Computed values

[r2SCAN0+D4] cuprite-type silver(I) oxide: computed band gap E_g = 2.13 eV [measured: band gap 1.4 eV]
[DFT (PBEsol)] monoclinic Al4As3P (space group #8): computed band gap E_g = 1.61 eV